Simulation summary

Crystal & Functional & Calculated band gap [eV] \\
\hline
orthorhombic caesium lead bromide & rSCAN & 3.25 \\